intermetallic LaZnGa$_3$ (I4mm), spin-orbit: if heavy; phonons alone in r²SCAN, at 300 K; phonon-limited resistivity at 300 K in r2SCAN, with any correction for spin-orbit coupling: 23.48 μΩ cm; mean free path of electrons at 300 K in r2SCAN, with any correction for spin-orbit coupling: 10.8 nm
Ti$_8$C$_3$N$_4$ (I4/mmm), spin-orbit: if heavy; phonons alone in r²SCAN, at 300 K; phonon-limited resistivity at 300 K in r2SCAN, with any correction for spin-orbit coupling: 22.97 μΩ cm; mean free path of electrons at 300 K in r2SCAN, with any correction for spin-orbit coupling: 8.6 nm
Sc$_4$GeTe$_3$ (R-3m), spin-orbit: if heavy; the Boltzmann equation for a metal (on r²SCAN's electron-phonon coupling, with PBEsol's spin-orbit correction); phonon-limited resistivity at 300 K in r2SCAN, with any correction for spin-orbit coupling: 55.28 μΩ cm; phonon-limited resistivity at 300 K along the best direction in r2SCAN, with any correction for spin-orbit coupling: 51.05 μΩ cm; ratio of the highest to the lowest resistivity by direction in r2SCAN, with any correction for spin-orbit coupling: 1.30; mean free path of electrons at 300 K in r2SCAN, with any correction for spin-orbit coupling: 5.3 nm; Drude lifetime of the electrons at 300 K in r2SCAN, with any correction for spin-orbit coupling: 9.1 fs; resistivity at 300 K of a square wire 8 nm wide in r2SCAN, with any correction for spin-orbit coupling: 79.5 μΩ cm
scandium bismuth telluride (Sc$_4$Bi$_3$Te) (Pmm2), spin-orbit: if heavy; the Boltzmann equation for a metal (on r²SCAN's electron-phonon coupling, with PBEsol's spin-orbit correction); phonon-limited resistivity at 300 K in r2SCAN, with any correction for spin-orbit coupling: 28.37 μΩ cm; phonon-limited resistivity at 300 K along the best direction: 22.85 μΩ cm; ratio of the highest to the lowest resistivity by direction: 1.53; mean free path of electrons at 300 K in r2SCAN, with any correction for spin-orbit coupling: 11.1 nm; Drude lifetime of the electrons at 300 K in r2SCAN, with any correction for spin-orbit coupling: 25.2 fs; resistivity at 300 K of a square wire 8 nm wide in r2SCAN, with any correction for spin-orbit coupling: 48.2 μΩ cm
intermetallic LiTiGa$_6$ (P4/mmm), spin-orbit: if heavy; phonons alone in r²SCAN, at 300 K; phonon-limited resistivity at 300 K in r2SCAN, with any correction for spin-orbit coupling: 29.81 μΩ cm; mean free path of electrons at 300 K in r2SCAN, with any correction for spin-orbit coupling: 4.3 nm
Ca3Ga3Al (Imm2), spin-orbit: if heavy; phonons alone in r²SCAN, at 300 K; phonon-limited resistivity at 300 K in r2SCAN, with any correction for spin-orbit coupling: 55.09 μΩ cm; mean free path of electrons at 300 K in r2SCAN, with any correction for spin-orbit coupling: 3.7 nm
Ti4N5 (C2/m), spin-orbit: if heavy; phonons alone in r²SCAN, at 300 K; phonon-limited resistivity at 300 K in r2SCAN, with any correction for spin-orbit coupling: 56.14 μΩ cm; mean free path of electrons at 300 K in r2SCAN, with any correction for spin-orbit coupling: 4.4 nm
titanium tungsten boride (TiWB$_2$) (Pmc2$_1$), spin-orbit: if heavy; the Boltzmann equation for a metal (on r²SCAN's electron-phonon coupling, with PBEsol's spin-orbit correction); phonon-limited resistivity at 300 K in r2SCAN, with any correction for spin-orbit coupling: 15.37 μΩ cm; phonon-limited resistivity at 300 K along the best direction: 12.64 μΩ cm; ratio of the highest to the lowest resistivity by direction: 1.47; mean free path of electrons at 300 K in r2SCAN, with any correction for spin-orbit coupling: 18.8 nm; Drude lifetime of the electrons at 300 K in r2SCAN, with any correction for spin-orbit coupling: 32.4 fs; resistivity at 300 K of a square wire 8 nm wide in r2SCAN, with any correction for spin-orbit coupling: 28.2 μΩ cm